Compound & Case & Theory & Newly formed Ge–H bond distance in the product state [Å] \\
\hline
Ge(111) surface with each topmost Ge atom bonded to one H atom & etch step (*Ge)GeH3 + H2O(g) → *GeH + GeH3(OH)(g) (H2O breaking the last Ge-Ge back bond), simulation box with 1.25 nm² in-plane area & r²SCAN+rVV10 & 1.54 \\